Simulation summary

amorphous Al2O3 with 7.2 F per nm², etch step HBr(g) → Br (on 1 Al) + H (on 1 O), with the surface's O-Al and O-Al parted (HBr splitting its H-Br bond, starting over Al and O), 1.11 nm² cell by r²SCAN+rVV10 (remark: one patch of a glass that a learned potential made; the surface is metastable, as it has a lower form) → ΔZPE‡ (relative to the adsorbed state) -0.05 eV, ΔE_ZPE of the transition state vs. separated reactants -0.01 eV, ΔZPE_ads (before reaction) 0.04 eV
H/Ge(110) at a coverage of one H on every top-layer Ge atom, etch step (*Ge)(*GeH)2GeH + Br(g) → (*Ge)(*GeH)2Ge• + HBr(g) (Br• taking H), cell area 1.36 nm² by r²SCAN+rVV10 (remark: other bonds change too; the etchant has already bound at the start; the saddle may be that of another motion) → zero-point correction to the activation barrier (from the start of the path) -0.02 eV